First-principles data

## potassium fluoride (space group P63/mmc)
r²SCAN+rVV10 results
ΔH_f: -2.95 eV/atom
observed: KF (Fm-3m): formation enthalpy -134.5 kcal/mol, or -2.916 eV/atom (from solid metal and gaseous halogen)